With PBE+D3(BJ), we obtain for a two-dimensional crystal of 1T-SnS2 (2 layers thick) a cleavage energy of 0.33 J/m2.